ZrHfCrC in P-6m2, on the lattice of ZrWCrC | MS0 | density of states within about 0.2 eV of the Fermi energy 0.797 states/eV per atom | spin polarisation in the vicinity of the Fermi level -17.41 % | maximum local spin moment 1.241 μ_B
Mn1 Nb7 in I4/mmm | HSEsol | density of states within about 0.2 eV of the Fermi energy 0.807 states/eV per atom
B1 Bi2 Ni6 in Fm-3m, +1% uniaxial strain along [110] | MS2 | density of states within about 0.2 eV of the Fermi energy 0.808 states/eV per atom
Au4 Hg2 Y1 in I4/mmm | DFT (LDA) | density of states within about 0.2 eV of the Fermi energy 0.396 states/eV per atom
Sc4VP5 in Immm | DFT-r2SCAN | density of states within about 0.2 eV of the Fermi energy 0.267 states/eV per atom | spin polarisation in the vicinity of the Fermi level 59.28 % | maximum local spin moment 1.818 μ_B
Ag8 Ni1 in I4/mmm | SG4 | density of states within about 0.2 eV of the Fermi energy 0.330 states/eV per atom
V3B4 in Immm, at 2 GPa | rSCAN | density of states within about 0.2 eV of the Fermi energy 0.386 states/eV per atom
Fe1 Ge1 Mn1 in Pmmn, at 8 GPa | DFT (LDA) | density of states within about 0.2 eV of the Fermi energy 0.721 states/eV per atom | spin polarisation in the vicinity of the Fermi level -27.65 % | maximum local spin moment 2.553 μ_B
Ba3Cu in Cmmm | r2SCAN+rVV10 | density of states within about 0.2 eV of the Fermi energy 1.414 states/eV per atom | average electron speed at the Fermi level 2.121 10⁵ m/s
Co3 Ge1 Si2 Ti3 in P-6 | LDA (VWN) | density of states within about 0.2 eV of the Fermi energy 0.784 states/eV per atom
zvyagintsevite (Pd3Pb) | r2SCAN+rVV10 | density of states within about 0.2 eV of the Fermi energy 0.324 states/eV per atom | average electron speed at the Fermi level 2.331 10⁵ m/s
Co1 Cu3 Ni1 in Imm2 | DFT (LDA) | density of states within about 0.2 eV of the Fermi energy 1.017 states/eV per atom | spin polarisation in the vicinity of the Fermi level -59.99 % | maximum local spin moment 1.469 μ_B